Calculated properties

crystal & symmetry & lab value & functional & remark & result \\
\hline
Ga4 N2 P1 Sb1 & Pm & - & GGA-PBEsol & doubtful: it relaxed to a cell whose proportions differ from the given one's by over 8% & energy of formation -0.16 eV per atom \\
Mn2FeAl intermetallic & P4/mmm & - & r²SCAN & doubtful: it relaxed to a cell whose proportions differ from the given one's by over 8% & bulk modulus 130 GPa \\
Hf1 S3 Se3 Zr2 & P1 & - & GW (G0W0 from HSE06) & - & calculated band gap 1.58 eV \\
Si2Ge3 & R3m & Si0.4Ge0.6 (alloy, amorphous): optical gap = 1.53 eV (film, hydrogenated (about 10 at.% H), E04 gap (absorption 10^4 cm-1), photothermal deflection spectroscopy) & GGA-PBEsol & - & calculated band gap 0.41 eV \\